DFT results

intermediate in the aqueous cleavage of the Hf-O bond of Hf(OH)3-OAl(OH)2(H2O) (a cluster model of doped or mixed HfO2) by H3PO4, 3 further explicit waters, etchant at 1 mol/L, a path on which the metal first binds the new group; at this point: with the bond whole and a new group other than water on the metal by B3LYP-D4/C-PCM → Hf–O(leaving group) distance 2.153 Å
intermediate formed during Hf–O scission of the HfO2 model cluster HfF3-OHf(OH)3 by aqueous HCl, 3 further explicit waters, etchant at 1 mol/L, its parts already together, a path on which the metal first binds the new group; at this point: with the bond whole and a new group other than water on the metal by B3LYP-D4/C-PCM → Hf–O(leaving group) distance 2.134 Å, Hf-Cl bond length (entering group) 2.495 Å, new bond–leaving group bond angle 169 °